Computed values

formula & space group & case & functional & remark & result \\
\hline
otherwise H-terminated 4H-SiC(0001) with bilayer steps & - & reaction SiH2(g) → SiH2* (addition to dangling bonds; one Si atom bonds to the bare site) at a bare C atom at a step's edge, a neighbouring C bears H, 2.62 nm² cell & r²SCAN+rVV10 & a structure isn't fully relaxed & zero-point correction to the reaction energy (from the separated reactants to the product) 0.16 eV \\
one Rh atom on free-standing monolayer 1H-MoS2 with a 21.8° tilt boundary of pentagons and heptagons, with S-S bonds & - & - & rev-vdW-DF2 on r²SCAN+rVV10 geometries & the same calculation in r2SCAN+rVV10 missed its lab check & binding energy (at its deepest site, against the free atom, positive if bound) 6.74 eV; energy relative to the free atom (at the transition state for passing through) -4.98 eV; energy relative to an adatom on the pristine sheet (at its deepest site) -3.45 eV; energy relative to an adatom on the pristine sheet (at the transition state for passing through) -1.69 eV \\
tetragonal ordered Ge0.25Si0.75 & P-4m2 & Se replacing Ge, an ordered alloy, in the growth that favours it most, with chemical potentials relative to the elements of -0.77 eV for Se and 0 eV for Ge & r²SCAN with HSE06 band edges & not checked against measurements & formation energy with Fermi level at valence band top (charge +2) 1.20 eV; formation energy with Fermi level at valence band top (charge +1) 1.55 eV; formation energy with Fermi level at valence band top (charge 0) 2.39 eV; formation energy with Fermi level in mid gap 2.02 eV \\
amorphous Al2O3 slab terminated by 7.2 F per nm² & - & reaction HfCl4 → HfCl3* + Cl*, 1.11 nm² cell, gas at 10 Pa & transition-state theory on rev-vdW-DF2//r²SCAN+rVV10 & this method missed its lab check on sticking probabilities; an unconfirmed saddle; includes a rearrangement of the surface; one patch of a glass that a learned potential made; the product can fall back, so it assumes a further step that takes 1 s; the slab has a lower form; with estimated vibrations & log10 of the net rate per site in s⁻¹, ignoring competing reactions (150 °C) 2.1; log10 of the net rate per site in s⁻¹, ignoring competing reactions (250 °C) -1.0; log10 of the net rate per site in s⁻¹, ignoring competing reactions (350 °C) -3.1; log10 of the net rate per site in s⁻¹, ignoring competing reactions (450 °C) -4.6 \\